HSE06 hybrid DFT predicts that As on N's site next to Fe on Ga's site in wurtzite GaN (space group P63mc) (charge +2, spin 5/2, about Cs symmetry, nucleus: Ga with 4 N at 1.93 to 1.96 Å, 3.27 Å from the atom with the most spin, mean of 4 alike) (remark: a state with opposed spins is lower; not HSE06's ground state; the isotropic part lacks core polarization) has a ⁶⁹Ga isotropic hyperfine coupling of 8.19 MHz and a dipolar hyperfine coupling T(⁶⁹Ga) (A∥ = A_iso + 2T) of 1.27 MHz.